Calculations on gaseous PdCp2 (name: bis(cyclopentadienyl)palladium) with ωB97M-V//ωB97X-D3(BJ) (remark: not checked against measurements; spin-contaminated; lacks the spin-orbit correction) yield a vertical photodetachment energy of the anion in its rearranged form of 2.28 eV. With CCSD(T)//ωB97X-D3(BJ), we obtain for gaseous Ta(NtBu)(NH2) (name: amido(tert-butylimido)tantalum) (remark: not checked against measurements) a VDE of the anion of 1.26 eV.